DFT results

formula; symmetry; case; functional; remark; result
CaRuPb₂O₆ (calcium ruthenium lead oxide); R3; ordered, space group R3, 43% unlike pairs; HISS; doubtful: it includes the strain energy of another functional's geometry; relative energy taking the R-3 atomic ordering with 57% unlike-species pairs as zero 1.091 meV atom⁻¹
LaYO3; R3; -; GGA-PBEsol; doubtful: a label or description may not fit the structure that was computed; relative energy taking the R-3 atomic ordering with 61% unlike-species pairs as zero 0.415 meV atom⁻¹
RbCuGeF6; P312; -; DFT-LDA; without LO-TO splitting; highest optical phonon frequency at Γ 577 cm^-1
Mg2Cd2S2SeTe; Amm2; -; PET-OMat-S (machine-learned potential); -; minimum optical phonon frequency ω_min at the Γ point (imaginary modes negative) 37.31 cm^-1
In6AsS4; Cmcm; -; SevenNet-l3i5 (machine-learned potential); -; E_f -0.36 eV atom⁻¹
CdPb4Se5; I4/mmm; +2% biaxial strain in the (110) plane; rSCAN; -; "hole effective mass (harmonic mean over directions) 0.232 mₑ; E(ε) − E(0) 8.125 meV atom⁻¹; mean in-plane stress σ∥ (positive = tensile) 2.189 GPa"
BaZrTi₂O₇ (barium zirconium titanium oxide); C2; -; mBJ; -; electron effective mass 2.12 mₑ
WAl5; R32; +2% biaxial strain in the (10-10) plane; OFR2; -; "N(E) within ~0.2 eV of EF 0.278 states/eV per atom; E(ε) − E(0) 10.70 meV atom⁻¹; mean in-plane stress σ∥ (positive = tensile) 5.824 GPa"